Simulation summary

1. gaseous PCl2(NiPr2), name: dichloro(diisopropylamino)phosphine: ωB97X-D3(BJ) P-Cl distance (center to ligand) 2.080 Å, P-N distance 1.644 Å, Cl-P-Cl angle 97 degrees, Cl-P-N angle 103 degrees